Calculated properties

PET-OMat-S (machine-learned potential) predicts that Sn2STe (P4/mmm) (remark: doubtful: it includes the strain energy of another functional's geometry) has a total energy with respect to the Amm2 structure of 18.69 meV atom⁻¹.